First-principles data

alpha-quartz germanium oxide, Ge monovacancy (V_Ge), charge -3, spin 1/2, about C1 symmetry, nucleus: Ge with 4 O at 1.73 to 1.74 Å, 4.46 Å from the atom with the most spin
functional: DD-PBE0 on HSE06 geometries
remark: this charge is never the stable one
nuclear quadrupole coupling constant CQ of ⁷³Ge: 7.19 MHz
Voronoi spin population of the atom: -0.001 electrons